Calculated properties

[HSE06 ΔSCF on r2SCAN+rVV10 geometries] amorphous HfO2 surface at a coverage of 6.7 OH per nm², F atom (bonded to S; F-S 1.66 Å) of intact adsorbed SF4, adsorption density 0.84 nm⁻² (remark: not checked against measurements; one small patch, and a learned potential made the glass): shift in fluorine 1s binding energy from that of fluorine bonded to sulfur at a distance of 1.66 Å in SF4 vapour = -1.14 eV
[r2SCAN ΔSCF on r2SCAN+rVV10 geometries] bare Si(100), with buckled dimers (p(2×2)), F atom (bonded to Ta; F-Ta 1.83 Å) of intact adsorbed TaF5, coverage 0.85 per nm² (remark: not checked against measurements; partly dissociated, with a bond stretched by over 18%; less sure, as electrons probably drifted into a level that the hole pulls down): core-level F 1s binding-energy shift relative to F bonded to Ta in gaseous TaF5, a mean over 5 such atoms = -1.60 eV, screening contribution to the F 1s CLS with respect to F bonded to Ta in TaF5(g), averaged over 5 such reference atoms = -2.04 eV